Calculations on monoclinic TlCs$_{2}$SbI$_{6}$ (C2/m) with r²SCAN+rVV10 yield a density of 4.74 g/cm3, a formation energy ΔE$_{cp}$ relative to the most competing phases of 33 meV per atom and an E$_{coh}$ per atom of 2.56 eV atom⁻¹.
Calculations on cubic Pt$_{3}$OsZr$_{2}$Sc$_{2}$ (Pn$\bar{3}$m) with DFT-r2SCAN yield a density of 12.16 g/cm3, a formation energy ΔE$_{cp}$ relative to the most competing phases of 130 meV per atom, an E$_{coh}$ per atom of 6.56 eV atom⁻¹ and a density of states at the Fermi level of 0.66 per eV per atom.
Calculations on cubic Sc$_{3}$S$_{4}$ (Pm$\bar{3}$m) with r²SCAN+rVV10 yield a density of 3.21 g/cm3, a formation energy ΔE$_{cp}$ relative to the most competing phases of 110 meV per atom, an E$_{coh}$ per atom of 5.70 eV atom⁻¹ and a density of states at the Fermi level of 0.21 per eV per atom.
Calculations on cubic CsSiI$_{3}$ (Pm$\bar{3}$m) with r²SCAN+rVV10 yield a density of 4.65 g/cm3, a formation energy ΔE$_{cp}$ relative to the most competing phases of 143 meV per atom, an E$_{coh}$ per atom of 2.78 eV atom⁻¹ and a density of states at the Fermi level of 0.00 per eV per atom.
Calculations on La4N2Se3 (C2/c) with r²SCAN+rVV10 yield a density of 6.01 g/cm3, a formation energy ΔE$_{cp}$ relative to the most competing phases of -64 meV per atom and an E$_{coh}$ per atom of 6.00 eV atom⁻¹.
With r²SCAN+rVV10, we obtain for tetragonal Sr$_{4}$SiAs$_{4}$ (I$\bar{4}$2m) a density of 4.39 g/cm3, a formation energy ΔE$_{cp}$ relative to the most competing phases of 50 meV per atom and an E$_{coh}$ per atom of 3.95 eV atom⁻¹.
Calculations on CuNb3O8 (P21/c) with r²SCAN+rVV10 yield a density of 5.70 g/cm3, a formation energy ΔE$_{cp}$ relative to the most competing phases of 16 meV per atom and an E$_{coh}$ per atom of 6.55 eV atom⁻¹.
With r²SCAN+D4, we obtain for hexagonal As$_{2}$Xe (P6$_{3}$/mmc) a density of 4.56 g/cm3 and a formation energy ΔE$_{cp}$ relative to the most competing phases of 107 meV per atom.
With DFT-r2SCAN, we obtain for tetragonal InHgNb$_{3}$Ti$_{3}$ (P4mm) a density of 8.37 g/cm3, a formation energy ΔE$_{cp}$ relative to the most competing phases of 8 meV per atom and a density of states at the Fermi level of 0.81 per eV per atom.
With vdW-DF-cx, we obtain for orthorhombic ScSI (Pmmn) a density of 3.92 g/cm3 and a formation energy ΔE$_{cp}$ relative to the most competing phases of -7 meV per atom.
With r²SCAN+rVV10, we obtain for tetragonal CdRb$_{6}$Br$_{8}$F$_{32}$ (P422) a density of 3.66 g/cm3 and an E$_{coh}$ per atom of 2.66 eV atom⁻¹.
Calculations on cubic Bi$_{7}$Sr (Pm$\bar{3}$m) with DFT-r2SCAN yield a density of 9.00 g/cm3, a formation energy ΔE$_{cp}$ relative to the most competing phases of 184 meV per atom, an E$_{coh}$ per atom of 2.30 eV atom⁻¹ and a density of states at the Fermi level of 1.09 per eV per atom.
Calculations on tetragonal Al$_{2}$Sr$_{3}$O$_{6}$ (I4/mmm) with DFT-r2SCAN yield a density of 4.83 g/cm3, a formation energy ΔE$_{cp}$ relative to the most competing phases of 42 meV per atom and an E$_{coh}$ per atom of 5.86 eV atom⁻¹.
With r²SCAN+rVV10, we obtain for orthorhombic SbOF (P2$_{1}$2$_{1}$2$_{1}$) a density of 5.34 g/cm3, a formation energy ΔE$_{cp}$ relative to the most competing phases of 28 meV per atom and an E$_{coh}$ per atom of 4.09 eV atom⁻¹.
With DFT-r2SCAN, we obtain for hexagonal GaHgCa (P$\bar{6}$m2) a density of 7.41 g/cm3, a formation energy ΔE$_{cp}$ relative to the most competing phases of 33 meV per atom, an E$_{coh}$ per atom of 2.34 eV atom⁻¹ and a density of states at the Fermi level of 0.32 per eV per atom.
With DFT-r2SCAN, we obtain for orthorhombic Be$_{3}$K$_{2}$SiAs$_{4}$ (C222) a density of 3.52 g/cm3, a formation energy ΔE$_{cp}$ relative to the most competing phases of 2 meV per atom and an E$_{coh}$ per atom of 3.38 eV atom⁻¹.
Calculations on rhombohedral WSi$_{2}$N$_{4}$ (R3m) with DFT-r2SCAN yield a density of 6.63 g/cm3, a formation energy ΔE$_{cp}$ relative to the most competing phases of -72 meV per atom and an E$_{coh}$ per atom of 6.32 eV atom⁻¹.
Calculations on tetragonal TlZnCuP$_{4}$ (I$\bar{4}$m2) with r²SCAN+rVV10 yield a density of 5.59 g/cm3, a formation energy ΔE$_{cp}$ relative to the most competing phases of 133 meV per atom, an E$_{coh}$ per atom of 3.27 eV atom⁻¹ and a density of states at the Fermi level of 0.27 per eV per atom.
Calculations on cubic OsReVTi (F$\bar{4}$3m) with DFT-r2SCAN yield a density of 13.92 g/cm3, a formation energy ΔE$_{cp}$ relative to the most competing phases of 68 meV per atom, an E$_{coh}$ per atom of 6.81 eV atom⁻¹ and a density of states at the Fermi level of 0.20 per eV per atom.
Calculations on TeCl4 (I41/amd) with r²SCAN+rVV10 yield a density of 3.66 g/cm3, a formation energy ΔE$_{cp}$ relative to the most competing phases of 155 meV per atom and an E$_{coh}$ per atom of 2.20 eV atom⁻¹. Measurements on TeCl4 (C2/c) find a density of 3.01 g/cm³ (single crystal) and a cohesive energy of 2.11 eV per atom (heats of formation).
Calculations on hexagonal Au$_{4}$BaCs (P6/mmm) with DFT-r2SCAN yield a density of 9.46 g/cm3, a formation energy ΔE$_{cp}$ relative to the most competing phases of 1 meV per atom, an E$_{coh}$ per atom of 3.30 eV atom⁻¹ and a density of states at the Fermi level of 0.25 per eV per atom.
Calculations on rhombohedral PbPoF$_{6}$ (R$\bar{3}$) with r²SCAN+rVV10 yield a density of 6.08 g/cm3, a formation energy ΔE$_{cp}$ relative to the most competing phases of 119 meV per atom and an E$_{coh}$ per atom of 3.75 eV atom⁻¹.
Calculations on hexagonal Pb$_{2}$MoZr$_{6}$ (P$\bar{6}$2m) with DFT-PBE yield a density of 8.53 g/cm3, a formation energy ΔE$_{cp}$ relative to the most competing phases of 25 meV per atom, an E$_{coh}$ per atom of 5.64 eV atom⁻¹ and a density of states at the Fermi level of 0.88 per eV per atom.
Calculations on KLiBr2 (R-3m) with r²SCAN+rVV10 yield a density of 3.17 g/cm3, a formation energy ΔE$_{cp}$ relative to the most competing phases of 46 meV per atom and an E$_{coh}$ per atom of 3.19 eV atom⁻¹.
Calculations on tetragonal HgCaNa$_{2}$ (P4mm) with r²SCAN+rVV10 yield a density of 3.78 g/cm3, a formation energy ΔE$_{cp}$ relative to the most competing phases of 39 meV per atom, an E$_{coh}$ per atom of 1.57 eV atom⁻¹ and a density of states at the Fermi level of 0.50 per eV per atom.
With DFT-r2SCAN, we obtain for GaAlGeO5 (Cc) a density of 5.53 g/cm3, a formation energy ΔE$_{cp}$ relative to the most competing phases of 31 meV per atom and an E$_{coh}$ per atom of 5.41 eV atom⁻¹.
With DFT-r2SCAN, we obtain for cubic NaCs$_{2}$AsF$_{6}$ (Fm$\bar{3}$m) a density of 4.55 g/cm3, a formation energy ΔE$_{cp}$ relative to the most competing phases of 52 meV per atom and an E$_{coh}$ per atom of 3.75 eV atom⁻¹.
Calculations on monoclinic NbOCl$_{2}$ (C2) with rev-vdW-DF2 yield a density of 3.68 g/cm3 and a formation energy ΔE$_{cp}$ relative to the most competing phases of -37 meV per atom.
With r²SCAN+rVV10, we obtain for Si2PF11 (Cm) a density of 2.28 g/cm3, a formation energy ΔE$_{cp}$ relative to the most competing phases of 17 meV per atom and an E$_{coh}$ per atom of 4.78 eV atom⁻¹.
With DFT-r2SCAN, we obtain for Ca5Ga6Te2 (R-3m) a density of 4.35 g/cm3, an E$_{coh}$ per atom of 3.43 eV atom⁻¹ and a density of states at the Fermi level of 0.284 per eV per atom.
With DFT-r2SCAN, we obtain for ThMn2SiC (Cmcm) a density of 8.08 g/cm3, a formation energy ΔE$_{cp}$ relative to the most competing phases of -83 meV per atom, an E$_{coh}$ per atom of 5.45 eV atom⁻¹ and a density of states at the Fermi level of 0.12 per eV per atom.
With DFT-PBEsol, we obtain for Li2BeSi (R-3m) a density of 1.57 g/cm3 and a density of states at the Fermi level of 0.11 per eV per atom.